{"compound": "PdCl₂ (palladium chloride)", "space_group": "C2/c, No. 15", "method": "G0W0 with spin-orbit coupling", "computed band gap Eg [eV]": 2.48}
{"compound": "VReBr6", "space_group": "R3", "method": "r²SCAN+U", "largest local moment [μ_B]": 2.52, "saturation magnetization [T]": 0.00, "ferromagnetic stabilization energy relative to the lowest competing magnetic order [meV per magnetic atom]": -19}
{"compound": "γ-copper iodide", "method": "r²SCAN", "crystal density [g/cm³]": 5.79, "signed distance to the hull of all other phases (positive above) [meV per atom]": 22, "cohesive energy (E_coh) [eV atom⁻¹]": 2.77, "observed": "density 5.67 g/cm³ (cubic, 298 K), cohesive energy 125 kcal/mol (thermochemical cycle)"}
{"compound": "CeIr₂ZnSi", "space_group": "P4/nmm, No. 129", "method": "GGA-PBE", "signed distance to the hull of all other phases (positive above) [meV per atom]": -35}
{"compound": "MnGeTe2", "space_group": "R-3m", "method": "r²SCAN", "formation energy [eV atom⁻¹]": -0.24}
{"compound": "NaInTe₂", "space_group": "I4/mcm, No. 140", "method": "r²SCANh", "computed Eg (direct) [eV]": 1.70, "crystal density [g/cm³]": 5.14, "signed distance to the hull of all other phases (positive above) [meV per atom]": 10}
{"compound": "RbClO₃ (rubidium chlorate)", "space_group": "R3m, No. 160", "method": "r²SCAN+rVV10", "crystal density [g/cm³]": 3.39, "signed distance to the hull of all other phases (positive above) [meV per atom]": 72, "cohesive energy (E_coh) [eV atom⁻¹]": 3.02, "observed": "density 3.19 g/cm³ (298 K)"}
{"compound": "LiUOsO₆", "space_group": "R3, No. 146", "method": "r²SCAN", "computed Eg (direct) [eV]": 0.92}
{"compound": "K₂Mn₃Br₈", "space_group": "R3̄m, No. 166", "method": "r²SCAN+U+rVV10", "remark": "the magnetic order is undecided", "largest local moment [μ_B]": 4.57, "saturation magnetization [T]": 0.43, "ferromagnetic stabilization energy relative to the lowest competing magnetic order [meV per magnetic atom]": 0.0}
{"compound": "tetragonal zirconium oxysulfide", "space_group": "P4/nmm, No. 129", "method": "r²SCAN+D4", "crystal density [g/cm³]": 5.63, "signed distance to the hull of all other phases (positive above) [meV per atom]": 20, "observed": "ZrOS (cubic, P213): density 4.87 g/cm³"}
{"compound": "MnFeO2", "space_group": "P-4m2", "method": "r²SCAN+U", "computed Eg (direct) [eV]": 0.63}
{"compound": "TmMn₆Al₆", "space_group": "Imm2, No. 44", "method": "r²SCAN", "remark": "4f moments left out", "net spin moment [Bohr magnetons per atom]": 0.00}
{"compound": "Eu₂BeZnSi₂", "space_group": "Pmmn, No. 59", "method": "r²SCAN", "largest local moment [μ_B]": 6.75, "saturation magnetization [T]": 1.31, "absolute DOS spin polarization at EF [%]": 92, "ferromagnetic stabilization energy relative to the lowest competing magnetic order [meV per magnetic atom]": 32}
{"compound": "LaTm₃S₆", "space_group": "P2₁/m, No. 11", "method": "r²SCAN", "cell volume per atom [Å3/atom]": 23.2}
{"compound": "Y₆CoBi₂", "space_group": "P2₁/c, No. 14", "method": "r²SCAN", "net spin moment [Bohr magnetons per atom]": 0.00}
{"compound": "LiAl2SbO6", "space_group": "R3", "method": "r²SCAN", "crystal density [g/cm³]": 4.92, "signed distance to the hull of all other phases (positive above) [meV per atom]": 40}